Simulation summary

compound	space group	system	method	result
Pb$_{5}$CdSe$_{3}$Te$_{3}$	P3m1	-1.5% biaxial strain in the (11-20) plane	DFT-LDA	calculated direct gap E$_{g}$,dir 0.509 eV
GeSc$_{4}$Se$_{7}$	P$\bar{3}$m1	+2.25% uniaxial strain along [11-20], other dimensions held	DFT (r2SCAN)	calculated direct gap E$_{g}$,dir 1.578 eV
SbAs$_{5}$S$_{3}$Se$_{6}$	Cm	+3% uniaxial strain along [100], other dimensions held	HSEsol	calculated direct gap E$_{g}$,dir 0.976 eV
Ga$_{4}$Al$_{4}$Te$_{3}$SeS$_{4}$	P3m1	-3% uniaxial strain along [11-20]	HSE06+D3	calculated direct gap E$_{g}$,dir 1.341 eV; elastic strain energy 7.132 meV/atom; uniaxial stress σ (positive in tension) -2.836 GPa
HgSb$_{2}$SeSCl$_{2}$	Cm	+2% biaxial strain in the (100) plane	evGW0@r2SCAN	calculated direct gap E$_{g}$,dir 2.501 eV
InGa$_{4}$AlP$_{6}$	Pmm2	-	hybrid DFT (HSE06)	calculated direct gap E$_{g}$,dir 2.289 eV; median photon energy hν for optical transitions 5.481 eV
C2N2Se3	Pnma	-	GW (G0W0@r2SCAN)	calculated direct gap E$_{g}$,dir 3.979 eV
Cu$_{6}$V$_{2}$S$_{4}$TeSe$_{3}$	Cm	+0.5% biaxial strain in the (001) plane	hybrid DFT (HSE06)	calculated direct gap E$_{g}$,dir 1.813 eV